{"compound": "trigonal Zr4CSb2As", "space_group": "P-3m1", "system": "(11-20)-oriented surface, 5.4 Å thick film", "method": "hybrid DFT (HSE06)", "DOS within ~0.2 eV of E_F [states/eV per atom]": 0.257}
{"compound": "triclinic Ni2SeTe2", "space_group": "P-1", "system": "(010)-oriented surface, 10.6 Å thick film", "method": "DFT-PBEsol", "DOS within ~0.2 eV of E_F [states/eV per atom]": 0.679}
{"compound": "tetragonal MnFe2PdNi2", "space_group": "P4/mmm", "system": "(110)-oriented surface, 7.4 Å thick film", "method": "r²SCAN+rVV10", "DOS within ~0.2 eV of E_F [states/eV per atom]": 0.629, "spin polarization near the Fermi level [%]": -50.75, "largest local spin magnetic moment μ_spin [μB]": 4.146}
{"compound": "SrPt2Si", "space_group": "P6222", "system": "(11-20) surface, 4.1 Å film", "method": "hybrid DFT (HSE06)", "DOS within ~0.2 eV of E_F [states/eV per atom]": 0.276}
{"compound": "TiS", "space_group": "P63/mmc", "system": "(11-20) surface, 11.2 Å film", "method": "mBEEF", "DOS within ~0.2 eV of E_F [states/eV per atom]": 0.714}
{"compound": "PtTa2Se6", "space_group": "C2/m", "system": "sheet, 1 layer", "method": "HISS", "DOS within ~0.2 eV of E_F [states/eV per atom]": 0.121}
{"compound": "L12 AgCu3", "system": "(111)-oriented surface, 6.4 Å thick film", "method": "hybrid DFT (HSE06)", "remark": "doubtful: the k-mesh, or the interpolation on it, may be too coarse", "DOS within ~0.2 eV of E_F [states/eV per atom]": 0.372}
{"compound": "orthorhombic Sc3BiTe2", "space_group": "Immm", "system": "(001)-oriented surface, 6.2 Å thick film", "method": "DFT-PBEsol", "DOS within ~0.2 eV of E_F [states/eV per atom]": 0.619}
{"compound": "cubic CaYAuSn", "space_group": "F-43m", "system": "(110)-oriented surface, 10.3 Å thick film", "method": "DFT-PBEsol", "remark": "doubtful", "DOS within ~0.2 eV of E_F [states/eV per atom]": 0.318}
{"compound": "trigonal La3N2S", "space_group": "P-3m1", "method": "r²SCAN+SOC", "DOS within ~0.2 eV of E_F [states/eV per atom]": 0.238}
{"compound": "tetragonal RhAuIn4", "space_group": "P4/mmm", "system": "(101)-oriented surface, 11.1 Å thick film", "method": "DFT (r2SCAN)", "DOS within ~0.2 eV of E_F [states/eV per atom]": 0.495}
{"compound": "FePt3Cu2", "space_group": "Cmmm", "system": "(010) surface, 17.5 Å film", "method": "WC", "DOS within ~0.2 eV of E_F [states/eV per atom]": 0.688, "spin polarization near the Fermi level [%]": -37.86, "largest local spin magnetic moment μ_spin [μB]": 3.160}